Formula; Space group; Theory; Result
hexagonal Al2 H3 O9 P3; P63/m; DFT-r2SCAN; "mean on site force constant (Al) 329 N/m; mean on site force constant (H) 163 N/m; mean on site force constant (P) 1025 N/m; mean on site force constant (O) 394 N/m"
tetragonal Fe1 O6 Sb1 V1; P42nm; r2SCAN+U; "mean on site force constant (Fe) 237 N/m; mean on site force constant (V) 337 N/m; mean on site force constant (Sb) 535 N/m; mean on site force constant (O) 233 N/m"